r2SCAN + SOC gives holes in LaCuO2 in P6_3/mmc a S (600 K, doping 1e+18 cm⁻³) of 884 μV/K, a S (600 K, doping 1e+19 cm⁻³) of 685 μV/K, a S (600 K, doping 1e+20 cm⁻³) of 487 μV/K and a S (600 K, doping 1e+21 cm⁻³) of 290 μV/K.